Calculated properties

Ti2Ni3 intermetallic in Cmcm / MACE-MPA-0 (machine-learned potential) / volume: 12.9 Å³ per atom